Calculations on monoclinic SrSmAl8 in #12 with DFT-r2SCAN (remark: 4f moments left out) yield a total magnetic moment per atom of 0.00 μB/atom. With DFT-PBE, we obtain for ZrSe$_{2}$ in P$\bar{3}$m1 a total magnetic moment per atom of 0.00 μB/atom. Calculations on Tl$_{2}$CoI$_{4}$ in P2$_{1}$/m with r²SCAN+U+rVV10 yield a total magnetic moment per atom of 0.00 μB/atom. Calculations on YCrOSe$_{2}$ in C2/m with DFT-r2SCAN (remark: the magnetic order is undecided) yield a total magnetic moment per atom of 0.00 μB/atom. With r²SCAN+rVV10, we obtain for spinel CuCo$_{2}$Se$_{4}$ a total magnetic moment per atom of 0.00 μB/atom. Calculations on Li$_{4}$NpO$_{5}$ in I4/m with DFT-r2SCAN yield a total magnetic moment per atom of 0.00 μB/atom. Calculations on Ti$_{3}$AuC$_{2}$ MAX phase with DFT-r2SCAN yield a total magnetic moment per atom of 0.00 μB/atom. Calculations on α-KBH$_{4}$ in F$\bar{4}$3m with DFT-r2SCAN yield a total magnetic moment per atom of 0.00 μB/atom.